{"compound": "pristine Ir(111)", "system": "surface Ir atom (bonded to 9 Ir, and to C of the adsorbate; 0.2 Å above the adsorbate-free surface's top heavy atom; one of 3 alike) beside intact adsorbed Co(CO)3(NO), 0.98 nm⁻² coverage", "method": "RPBE ΔSCF on r2SCAN+rVV10 geometries", "remark": "its lab check passed, but had no case like this; at best metastable, as a reacted form is lower", "core-level Ir 4f7/2 binding energy (from the Fermi level, calibrated to one measured line) [eV]": 60.85, "core-level Ir 4f7/2 binding-energy shift (relative to the substrate's own line) [eV]": 0.04}